Simulation summary

r²SCAN+rVV10 gives Nb₃Al₂C (space group P4₁32) a formation energy of -0.56 eV per atom. r2SCAN meta-GGA gives the (011̄1) surface plane of Ba₈Ti₃Ta₄O₂₄ (space group P3̄m1) a surface energy of 0.95 J/m². HSE06+D3 predicts that Cs2SnTe3 (space group C2/m) has a formation energy of -0.82 eV per atom. r²SCAN+rVV10 predicts that Be₃Hg₂Si₅As₁₀ (space group I4̄) has a formation energy of -0.16 eV per atom.